Fe4ScTa in F-43m, neutral antisite iron on the scandium sublattice, 24-atom cell, from the pure elements
functional: PET-OMat-S (machine-learned potential)
formation enthalpy: 0.9 eV

Co3PdNi2 in P3m1, (11-20) surface, 3.8 Å film
functional: EAM (force field)
surface energy γ: 2.1 J/m²

CMgTi2 in R3m
functional: DFT (PBEsol)
remark: without LO-TO splitting
highest phonon wavenumber at q = 0 (without LO–TO splitting): 655 cm⁻¹

PtCoNi2Si2 in P4mm
functional: DFT (PBEsol)
bulk modulus: 229 GPa

gallium-III, (101)-oriented surface, 9.5 Å film
functional: PBEsol+D3
remark: doubtful
D(E) averaged from about 0.2 eV below to about 0.2 eV above E_F: 0.281 states/eV per atom

PtY2 in Pnma, substitutional aluminum on the platinum site, 1 in 8
functional: vdW-DF3-opt1
D(E) averaged from about 0.4 eV below to about 0.4 eV above E_F: 0.940 states/eV per atom

As2FeRh in Pmn2_1
functional: optPBE-vdW
calculated E_g: 0.0 eV

MnO6PbTe in P312, (11-20)-oriented surface, 7.7 Å film
functional: r2SCAN+rVV10
remark: not the ground state
magnetic moment per atom: 0.3 μ_B/atom

AsGa3P2 in P6_3mc, neutral phosphorus vacancy (site 1 of 2), 36-atom cell
functional: mBEEF
remark: doubtful
calculated maximum bandgap in the neighbourhood of the Fermi energy: 0.229 eV

ordered La4AlSbSe1.5S0.5 in C2/m
functional: MACE-MPA-0 (machine-learned potential)
bulk modulus: 54 GPa

BaAg2In2 in Cmme
functional: r2SCAN meta-GGA
D(E) averaged from about 0.4 eV below to about 0.4 eV above E_F: 0.577 states/eV per atom

Pt2RhTa3 in P4/mmm
functional: PBEsol+DMFT
long-time d-shell moment in the paramagnet (maximum over sites): 0.055 μB
largest instantaneous d-shell moment m_inst: 1.263 μB
quasiparticle mass enhancement: 1.011

Cu2TiTe3 in P21/m, sheet, 1 layer
functional: rVV10
ΔH_f: -0.3 eV atom⁻¹

CsLi2Sb in Pmmn
functional: PET-MAD-S 1.6 (machine-learned potential)
G_VRH: 10.82 GPa
E_VRH: 26.31 GPa
Poisson's ratio from the Hill-averaged bulk and shear moduli: 0.216
polycrystalline longitudinal elastic wave velocity v_l: 2.933 km s⁻¹
polycrystalline shear wave velocity: 1.765 km s⁻¹
Debye temperature (elastic): 182.9 K

ZrSiO4 (zirconium silicate) in I4_1/amd, substitutional arsenic on the oxygen site, 1 in 32
functional: AM05
remark: doubtful
calculated maximum bandgap in the neighbourhood of the Fermi energy: 1.658 eV
experiment: undoped ZrSiO4 (body-centred tetragonal, I41/amd): band gap 6.5 eV (approximate)

MgV2O6 (magnesium metavanadate) in C2/m, substitutional hydrogen on the oxygen site (2-fold site), 1 in 36
functional: r2SCAN meta-GGA
remark: doubtful: it includes the strain energy of another functional's geometry
ΔE_sub: 3.7 eV